Simulation summary

Within r²SCAN+U, a (012)-oriented alpha-V2Cu3O8 surface is found to have a surface energy per unit area of 0.82 J/m².
The (021) surface of PdZnIn intermetallic [Cmcm] was studied in DFT-r2SCAN, where its surface energy per unit area equals 1.01 J/m².
Within DFT-r2SCAN, the (021) surface of zirconium titanium germanide Zr2Ti3Ge4 [Pnma] is found to have a surface energy per unit area of 1.95 J/m².
Within DFT-r2SCAN, the (110) surface of BaRuGa3 intermetallic [Pm-3m] is found to have a surface energy per unit area of 0.96 J/m².
The (110) surface of hafnium germanide Hf2Ge [I4/mcm] was studied in r²SCAN+rVV10, where its surface energy per unit area equals 2.80 J/m².
The (100) surface of potassium tin sulfide K2Sn2S3 [I2_13] was studied in r²SCAN+rVV10, where its surface energy per unit area equals 0.32 J/m².
Within DFT-r2SCAN, the (125) surface of Y2Zn3 intermetallic [Immm] is found to have a surface energy per unit area of 1.21 J/m².
The (110) surface of Ta2CrRe intermetallic [Fm-3m] (no spin) was studied in DFT-r2SCAN, where its surface energy per unit area equals 3.26 J/m².
a (010)-oriented SnHgAg2SeS3 surface [P1] was studied in r²SCAN+rVV10, where its surface energy per unit area equals 0.39 J/m².
The (210) surface of CaLa8Ir4 intermetallic [I4/m] was studied in DFT-r2SCAN (remark: perhaps lowered by a distortion), where its surface energy per unit area equals 0.66 J/m².
Within DFT-r2SCAN, the (010) surface of aluminum tin oxide AlSn7O16 [Immm] is found to have a surface energy per unit area of 1.04 J/m².
Within DFT-r2SCAN, the (001) surface of tantalum platinum silicide Ta11PtSi24 [C2] is found to have a surface energy per unit area of 1.99 J/m².